First-principles data

According to mBJ, Al5P2AsSb2 (Imm2) (at 1.5 GPa) (remark: doubtful) has an effective mass of electrons of 0.33 m0.

At the HSE06 level, Ni2CuIn5 (Imm2) (at 12 GPa) shows a calculated Eg of 0.00 eV.

At the GGA-PBEsol level, CSi4 (Imm2, no. 44) shows an average volume per atom of 15.4 Å^3/atom.

At the HSE06 level, Ag2HfSeO6 (Fm-3m) (on the lattice of Ag2HfTeO6) shows a calculated Eg of 2.41 eV.